Compound & Space group & Method & Field gradient Vzz (Pt) [×10²¹ V/m²] & Field gradient's asymmetry (Pt) \\
\hline
Pt$_3$La$_5$ & P6$_3$/mcm, hexagonal & r²SCAN & -18.0 & 0.76 \\